Calculated properties

crystal & symmetry & functional & remark & result & measured \\
\hline
InSbTe3 & R3m & HSE06 & - & theoretical E$_g$^dir 0.87 eV & - \\
BaRe$_2$O$_8$ & I$\bar{4}$ & r²SCAN, of the electrons alone, at long wavelengths & - & index of refraction (n) 1.659; birefringence 0.034 & - \\
OsBe$_2$Si & F$\bar{4}$3m & HSE06 & - & cell volume per atom 10.8 Å^3/atom & - \\
PbGe$_3$Se$_4$ & Pm & r²SCAN, averaged at 300 K & - & average effective mass of holes 0.73 m_e & - \\
CsCl-type KH & Pm-3m & r²SCAN+rVV10 & - & theoretical energy gap 2.79 eV & - \\
CdZrO3 & R3c & HSE06 & - & theoretical energy gap 4.22 eV & - \\
CaPt$_4$Ge$_{12}$ & Im$\bar{3}$ & r2SCAN & - & calculated density 8.66 g/cm3; cohesive energy per atom 4.52 eV/atom; Fermi-level density of states 0.473 per eV per atom & - \\
MoO$_3$ & R3c & r2SCAN & without LO-TO splitting & highest optical phonon frequency at Γ 1021 cm-1 & MoO3 (Pnma): highest zone-centre phonon = 1004 cm⁻¹ (298 K, b_u Mo-O stretch, infrared) \\
Pb$_2$CdTeO$_6$ & R$\bar{3}$ & HSE06 & - & theoretical E$_g$^dir 4.06 eV & - \\
PdBr$_4$ & P2/c & rev-vdW-DF2 & - & magnetic moment per atom 0.00 μB per atom & - \\
Ra2YPaO6 & Fm-3m & r2SCAN & - & magnetic moment per atom 0.00 μB per atom & - \\
SrSnBi$_2$ & P4/mmm & r²SCAN+rVV10 & - & width of the hyperbolic energy window 0.00 eV; chroma C* 4; CIE 1976 lightness (L*) 90; a* value -1; b* component in CIE L*a*b* color space 4; minimum principal-axis plasma energy ħω_p,min 6.08 eV & - \\